Computed values

formula	symmetry	system	theory	remark	formation enthalpy [eV]
zinc-blende titanium(IV) carbide	-	Va(Ti)^{0}, 54-site supercell, μ_Ti at the Ti-rich limit	SevenNet-0 (machine-learned potential)	-	6.9
Sc6Sb2As3Te	#12	Sc(Sb)^{0}, 36-atom host supercell, chemical potentials taken from the elemental phases	MACE-MPA-0 (machine-learned potential)	-	3.3
Ga5AlN4As2	#8	Va(As)^{0} (next to 2 Al and 2 Ga), 36-atom host supercell, chemical potentials taken from the elemental phases	r2SCAN+rVV10	-	0.6
Cd3ZnS2Te2	#156	Va(Cd)^{0} (site 3 of 3), 32-atom host supercell, chemical potentials taken from the elemental phases	GGA-PBEsol	doubtful	2.5
CsCr5S8	#12	He(i)^{0}, 28-atom host supercell, chemical potentials taken from the elemental phases	SOGGA	not the ground state; doubtful: it includes the strain energy of another functional's geometry	0.5
LaRu2Ga2B	#123	Va(Ga)^{0}, 24-atom host supercell, chemical potentials taken from the elemental phases	r²SCAN	-	2.7
In2Al4N5As	#156	Va(In)^{0} (site 1 of 2), 48-atom host supercell, chemical potentials taken from the elemental phases	GGA-PBEsol	doubtful	3.4
RhPtAl2	#65	Al(Pt)^{0}, 32-atom host supercell, chemical potentials taken from the elemental phases	r²SCAN	-	2.2
MgSnS2	#47	Va(S)^{0} (next to 6 Mg), 24-atom host supercell, chemical potentials taken from the elemental phases	LAK	doubtful: it includes the strain energy of another functional's geometry	3.8
Mg2Y3	#123	Va(Mg)^{0} (site 1 of 2), 40-site supercell, μ_Y at the Y-rich limit	GGA-PBEsol	-	1.4
PdCuSn4	#69	Sn(Pd)^{0}, 24-atom host supercell, chemical potentials taken from the elemental phases	r²SCAN	doubtful	2.5
SnSi13	#44	Va(Si)^{0} (site 4 of 7), 28-site supercell, μ_Si at the Si-rich limit	GGA-PBEsol	-	2.2
Ba2Mg17	#166	Va(Mg)^{0} (12-fold site), 38-site supercell, μ_Ba at the Ba-rich limit	MACE-MPA-0 (machine-learned potential)	-	0.8
MgPd3O6	Cmmm	neutral O vacancy (3-fold site), 40-atom cell, from the pure elements	MACE-MPA-0 (machine-learned potential)	-	1.8
RbHg2InTe4	#23	Rb(i)^{0}, 32-atom host supercell, chemical potentials taken from the elemental phases	GGA-PBEsol	doubtful	-1.0
Ga5As2Sb3	#8	Va(As)^{0} (site 1 of 2), 30-atom host supercell, chemical potentials taken from the elemental phases	r²SCAN	doubtful: a label or description may not fit the structure that was computed	3.4
Ta6NbVC4	#156	neutral native vanadium interstitial, 48-atom host supercell, chemical potentials taken from the elemental phases	MACE-MPA-0+D3(BJ) (machine-learned potential)	-	3.3
La2CuZn4Al3	P-4m2	neutral La-on-Zn antisite (site 3 of 3), 30-atom cell, from the pure elements	MACE-MPA-0 (machine-learned potential)	-	1.2
Ti10Al3Sb3	#189	Va(Sb)^{0}, 32-atom host supercell, chemical potentials taken from the elemental phases	HSE	doubtful: it includes the strain energy of another functional's geometry	4.6
Hf3Fe2Ni	#123	Ni(Fe)^{0}, 24-atom host supercell, chemical potentials taken from the elemental phases	r2SCAN-L	doubtful: it includes the strain energy of another functional's geometry	-0.2
FeAlO4	#109	Va(O)^{0} (next to 2 Al and 1 Fe), 36-atom host supercell, chemical potentials taken from the elemental phases	r2SCAN+rVV10	not the ground state	1.6
Mg2Pd5Au5	#12	Va(Au)^{0} (next to 2 Au, 4 Mg and 6 Pd), 36-atom host supercell, chemical potentials taken from the elemental phases	r2SCAN+SOC	doubtful: it includes the strain energy of another functional's geometry	1.5
Ba2SrPt7B2	C2/m	neutral Ba vacancy, 36-atom cell, from the pure elements	r2SCAN+rVV10	doubtful: it includes the strain energy of another functional's geometry	2.5
Sc2In3Ga3N8	#8	Va(N)^{0} (site 8 of 8), 32-atom host supercell, chemical potentials taken from the elemental phases	HSE	doubtful: it includes the strain energy of another functional's geometry	2.8
MgPt4PdSb	#123	Sb(Pd)^{0}, 28-atom host supercell, chemical potentials taken from the elemental phases	PET-MAD-S 1.6 (machine-learned potential)	-	0.4
TaCuGe	#62	Va(Ta)^{0}, 24-atom host supercell, chemical potentials taken from the elemental phases	PET-MAD-S 1.6 (machine-learned potential)	-	1.3
TiCu2Ge	P4/mmm	neutral Cu vacancy, 32-atom cell, from the pure elements	r²SCAN	-	0.9
Cu6BiO8	#225	Bi(i)^{0}, 30-atom host supercell, chemical potentials taken from the elemental phases	DFT-LDA	doubtful: it includes the strain energy of another functional's geometry	0.8
In4Al3As6Sb	Cm	neutral As vacancy (site 2 of 6), 42-atom cell, from the pure elements	r²SCAN	-	3.0
LaAu4AgGa2	R-3m	neutral Ga-on-Ag antisite, 32-atom cell, from the pure elements	GGA-PBEsol	doubtful	-0.4
Pt2Ni3B2	#12	Va(Ni)^{0} (4-fold site), 35-atom host supercell, chemical potentials taken from the elemental phases	HSE	doubtful: it includes the strain energy of another functional's geometry	0.9
FeCoHfSi2	#119	Si(Co)^{0}, 25-atom host supercell, chemical potentials taken from the elemental phases	N12	doubtful: it includes the strain energy of another functional's geometry	1.5